DFT results

Crystal	Space group	System	Theory	Result
A15 V3Sn	Pm-3n	Rh substituting for Sn, 25% Rh	SCAN+rVV10	DOS near E$_{F}$ (about ±0.4 eV) 1.175 states/eV per atom
Ti$_{4}$IrAu	P4/mmm	(110) surface, 4.3 Å thick layer	mTASK	DOS near E$_{F}$ (about ±0.2 eV) 1.076 states/eV per atom